- thermal ALD of HfSi on Si-terminated HfSi(210) (axes b < c < a) from Hf(CH3)2Cp2, then SiH2Cl2, doses: 10 Pa for 2 s then 100 Pa for 10 s, with 5 s purges: a mean-field microkinetic model on rev-vdW-DF2 (worse than guessing on published processes) (remark: this model missed its lab check; the model has no sink for the precursor's carbon, so any that stays limits growth; no growth of HfSi, with solid SiC favoured; that may be false, as this functional puts deposition too far uphill) net Hf growth per cycle at 100 °C 0.00 atoms/nm², net Si growth per cycle at 100 °C 0.00 atoms/nm², net Hf growth per cycle at 200 °C 0.00 atoms/nm², net Si growth per cycle at 200 °C 0.00 atoms/nm², net Hf growth per cycle at 300 °C 0.00 atoms/nm², net Si growth per cycle at 300 °C 0.00 atoms/nm²